First-principles data

Formula, Space group, Theory, Remark, B/G ratio, Longitudinal speed of sound [km/s], Transverse sound velocity [km/s], Debye sound velocity v_D [km/s], Debye temperature θ_D [K], κ_min [W m⁻¹ K⁻¹]
In2Pt9Sc, #123, DFT (r2SCAN), "metallic, and in good metals electrons carry most of the heat", 2.82, 4.29, 2.11, 2.36, 279, 0.74
C8H14O12Zn, P-1, r²SCAN+rVV10, -, 2.75, 4.52, 2.24, 2.51, 366, 1.2
calcite-type aluminium orthoborate, #167, DFT (r2SCAN), -, 1.48, 10.9, 6.52, 7.22, 1078, 3.4
Y2Cs3Br9, #167, r²SCAN+rVV10, -, 2.06, 2.50, 1.36, 1.51, 136, 0.27